r2SCAN run on β-Si3N4 (P63/m), As on N's site, 6h N site, charge -2, As relaxed off the site finished: length of each of the 2 shortest As–Si contacts, counting neighbors of As and of its unrelaxed position = 2.20 Å, spring constant for stretching between arsenic and each of the 2 closest silicon atoms adjacent to it or to its initial position = 14.4 eV/Å², As–Si distance for the 3rd nearest Si atom among the neighbors of As and of its initial site = 2.23 Å, radial force constant for the 3rd shortest As–Si contact (counting Si atoms neighbouring As or its unrelaxed site) = 12.0 eV/Å²